Calculated properties

DFT (PBEsol) run on trigonal SnSi2C3 [P3m1] (remark: doubtful: it includes the strain energy of another functional's geometry) finished: energy of formation = 0.2 eV/atom